We ran r²SCAN on a neutral indium monovacancy (9-fold site) in tetragonal PtIn5 (space group I4/mcm) (24-atom cell) (remark: doubtful) and found that its mean density of states in a window of roughly ±0.4 eV centred on E_F is 0.323 states/eV per atom.
We ran LDA (VWN) on iron replacing palladium in tetragonal Pd2CuAl (space group I4/mmm) (25% Fe) and found that its mean density of states in a window of roughly ±0.4 eV centred on E_F is 0.582 states/eV per atom, its electron spin polarization in an energy window around E_F is -53.48 %, its net spin magnetization integrated over the cell is 1.962 μB and its largest on-site spin moment is 2.070 μB.
We ran BEEF-vdW on F substituting for O (site 4 of 4) in Ba2Nb5O9 (space group P4/mmm) (1 in 18) and found that its mean density of states in a window of roughly ±0.4 eV centred on E_F is 0.260 states/eV per atom.
We ran r2SCAN+rVV10 on a neutral oxygen monovacancy (2-fold site) in tetragonal BaCaTa2O6 (space group P4/mmm) (30-atom cell) and found that its mean density of states in a window of roughly ±0.4 eV centred on E_F is 0.230 states/eV per atom.
We ran GGA-PBEsol on Zr substituting for Hf (site 2 of 2) in BaHf3N4 (space group P63/mmc) (1 in 18) and found that its mean density of states in a window of roughly ±0.4 eV centred on E_F is 0.255 states/eV per atom.
When Nb substituting for Mo in Ti2WMoTe8 (space group Pmm2) (1 in 4) is calculated with rVV10, the mean density of states in a window of roughly ±0.4 eV centred on E_F is 0.764 states/eV per atom.
When Pd substituting for Ir in Mg3Y3Ir2Al (space group P31m) (1 in 6) is calculated with r²SCAN, the mean density of states in a window of roughly ±0.4 eV centred on E_F is 0.591 states/eV per atom.
We ran r²SCAN on a neutral Cu-on-Zn antisite in Cu3Zn (space group C2/m) (32-atom cell) and found that its mean density of states in a window of roughly ±0.4 eV centred on E_F is 0.261 states/eV per atom.
When cubic Zn2SeO3 (space group Pn-3m) is calculated with DFT-LDA, the mean density of states in a window of roughly ±0.4 eV centred on E_F is 0.812 states/eV per atom.
We ran rVV10 on indium replacing gold in tetragonal Ca2Pd3AuSi4 (space group P-4m2) (1 in 4) and found that its mean density of states in a window of roughly ±0.4 eV centred on E_F is 0.455 states/eV per atom.
We ran vdW-DF on gold replacing platinum (next to 4 Al, 4 Ni and 4 Pt) in monoclinic Pt4Ni3Al2 (space group C2/m) (1 in 16) and found that its mean density of states in a window of roughly ±0.4 eV centred on E_F is 0.989 states/eV per atom.
When tetragonal HfNb2WN2 (space group P4mm) is calculated with GGA-PBEsol, the mean density of states in a window of roughly ±0.4 eV centred on E_F is 0.675 states/eV per atom.
We ran r2SCAN+SOC on molybdenum replacing rhodium in L12 TiRh3 (1 in 24) and found that its mean density of states in a window of roughly ±0.4 eV centred on E_F is 0.784 states/eV per atom.
We ran r²SCAN on Ca8Zn6CdIn (space group Cmmm) and found that its mean density of states in a window of roughly ±0.4 eV centred on E_F is 0.604 states/eV per atom and its enthalpy of mixing ΔH_mix from the I4/mmm end members Ca4Zn3In and Ca4Zn3Cd is 0.368 meV per atom.
We ran OFR2 on tantalum replacing aluminum in NiAs-type aluminium arsenide (1 in 18) and found that its mean density of states in a window of roughly ±0.4 eV centred on E_F is 0.226 states/eV per atom.
When orthorhombic Sc3SeS2 (space group Immm) is calculated with GGA-PBEsol, the mean density of states in a window of roughly ±0.4 eV centred on E_F is 0.537 states/eV per atom.
When rhombohedral Sc4AuAg2In (space group R-3m) is calculated with r2SCAN+SOC, the mean density of states in a window of roughly ±0.4 eV centred on E_F is 0.737 states/eV per atom.
When scandium replacing yttrium in rhombohedral LaYSeS (space group R3m) (1 in 7) is calculated with HSE, the mean density of states in a window of roughly ±0.4 eV centred on E_F is 0.352 states/eV per atom.
We ran GAM on MnPdNi3 (space group Cm) and found that its mean density of states in a window of roughly ±0.4 eV centred on E_F is 1.152 states/eV per atom, its electron spin polarization in an energy window around E_F is -58.66 % and its largest on-site spin moment is 3.385 μB.
When In substituting for Pd (next to 4 Cu, 7 Pd and 3 Ti) in TiPd7Cu4 (space group P-3m1) (14.3% In) is calculated with GGA-PBEsol, the mean density of states in a window of roughly ±0.4 eV centred on E_F is 0.548 states/eV per atom.
When Zr5Ni3 (space group P-4m2) is calculated with vdW-DF3-opt1, the mean density of states in a window of roughly ±0.4 eV centred on E_F is 1.023 states/eV per atom.
We ran HSEsol on a neutral aluminum monovacancy (next to 6 Al, 2 Ni and 6 Ru) in orthorhombic NbRu3Ni2Al4 (space group Amm2) (40-atom cell) and found that its mean density of states in a window of roughly ±0.4 eV centred on E_F is 0.297 states/eV per atom.
When Mg3Y2Cu (space group R-3m) is calculated with GGA-PBEsol, the mean density of states in a window of roughly ±0.4 eV centred on E_F is 0.957 states/eV per atom.
When orthorhombic Ru2Cl5I (space group Amm2) is calculated with r²SCAN, the mean density of states in a window of roughly ±0.4 eV centred on E_F is 0.669 states/eV per atom.
We ran r²SCAN on a neutral Pt-on-Sn antisite (site 2 of 3) in Ca2RhPt3Sn4 (space group P-4m2) (30-atom cell) and found that its mean density of states in a window of roughly ±0.4 eV centred on E_F is 0.481 states/eV per atom.
We ran HSE on silver replacing chromium in C11b Cr2Al (space group I4/mmm) (1 in 18) and found that its mean density of states in a window of roughly ±0.4 eV centred on E_F is 0.420 states/eV per atom.
When hexagonal ScAuZn (space group P-62m) is calculated with AM05, the mean density of states in a window of roughly ±0.4 eV centred on E_F is 0.669 states/eV per atom.
We ran HISS on a neutral molybdenum monovacancy in orthorhombic Ti3MoSi4 (space group Cmc21) (32-atom cell) and found that its mean density of states in a window of roughly ±0.4 eV centred on E_F is 0.335 states/eV per atom.
We ran r²SCAN on a neutral nickel monovacancy (site 6 of 7) in orthorhombic IrNi14Ga (space group Amm2) (48-atom cell) and found that its mean density of states in a window of roughly ±0.4 eV centred on E_F is 1.091 states/eV per atom, its electron spin polarization in an energy window around E_F is -64.26 %, its net spin magnetization integrated over the cell is 29.23 μB and its largest on-site spin moment is 0.801 μB.
We ran GGA-PBEsol on monoclinic Y3Fe2Ge7 (space group P2/m) and found that its mean density of states in a window of roughly ±0.4 eV centred on E_F is 0.570 states/eV per atom.
When a neutral Y vacancy (site 1 of 3) in Y5ScSb6 (space group C2/m) (36-atom cell) is calculated with HSE12s, the mean density of states in a window of roughly ±0.4 eV centred on E_F is 0.218 states/eV per atom.
When gallium replacing zinc (site 1 of 4) in trigonal Ta3MoZn8 (space group P3m1) (1 in 24) is calculated with r2SCAN+SOC, the mean density of states in a window of roughly ±0.4 eV centred on E_F is 0.337 states/eV per atom.